Formula & Symmetry & System & Method & Remark & Result & experiment \\
\hline
3R-molybdenum disulphide & - & Vac_S× defect & r2SCAN+rVV10 & - & net magnetic moment of the vacancy supercell relative to the pristine supercell 0.00 μ_B & - \\
AlAu2Ir2Mn2 & #139 & - & r²SCAN & - & maximum magnetic moment on an individual atom 3.92 μ_B; saturation magnetization 0.00 T; absolute spin polarisation at the Fermi level 0.00 %; energy of the lowest non-ferromagnetic order relative to the ferromagnetic state -130.8 meV per magnetic atom & - \\
IrCu2Zn & Cmcm & (100) surface & r²SCAN & - & WF 4.78 eV & - \\
In3ScTl4S8 & #9 & - & r²SCAN & - & ρ 5.35 g cm⁻³; ΔE vs. competing phases 52 meV atom⁻¹; E_coh 3.57 eV/atom & - \\
CuPS & #60 & - & r²SCAN & - & formation energy per atom -0.30 eV/atom & - \\
Zn6HgO7 & #4 & - & r2SCAN+rVV10 & - & V/N 12.3 Å3/atom & - \\
Ca3(PO4)2 & P-1 & - & r²SCAN & - & ρ 3.05 g cm⁻³; ΔE vs. competing phases 18 meV atom⁻¹; E_coh 5.87 eV/atom & Ca3(PO4)2 (phase not stated): cohesive energy 7278 kJ/mol (298 K, enthalpy of atomisation at 298.15 K); Ca3(PO4)2 (whitlockite, R3c): density 3.14 g/cm³ (298 K) \\
CaBaH4 & #14 & - & DD-RSH-CAM with spin-orbit coupling & - & calculated band-gap energy 4.57 eV & - \\
In2PtLa(130) surface & #63 & - & r²SCAN & - & surface energy per unit area 0.91 J m⁻² & - \\
CuPdEr3 & #146 & H_i defect & r²SCAN & in a cell of 15 atoms & E_bind (single H interstitial) 1.11 eV; relaxation volume of one H interstitial -0.7 Å3 & - \\
Ni5Zn6Ga2 & I-43m & (110) surface & r²SCAN & - & adsorption energy of the undissociated H2O molecule with the r²SCAN meta-GGA -0.41 eV & - \\
MoCuCsS4 & #82 & - & r²SCAN & - & formation energy per atom -0.90 eV/atom & - \\
NbZrO4 & #12 & - & r²SCAN & - & electronic dielectric permittivity εel (r2SCAN meta-GGA) 6.12 & - \\
Al6Cd4O13 & #148 & - & r²SCAN & - & V/N 12.1 Å3/atom & - \\
9R-barium ruthenate & - & - & r²SCAN & - & ρ 6.89 g cm⁻³; ΔE vs. competing phases -25 meV atom⁻¹; E_coh 5.41 eV/atom; electronic density of states at the Fermi level N(EF) 0.19 per eV per atom & - \\
Ag2NdCa2 & #127 & - & r²SCAN & - & V/N 28.6 Å3/atom & - \\